Calculated properties

formula & space group & theory & incompressibility [GPa] \\
\hline
Ga4AlBAs6 & P3m1 & PBEsol & 75 \\